Within PBEsol, tetragonal Bi2IO4Yb (P4/mmm, #123) is found to have a bulk modulus K of 57 GPa. trigonal Ca2MgS3 (P-3m1, #164) was studied in MACE-MPA-0 (machine-learned potential), where its bulk modulus K equals 61 GPa.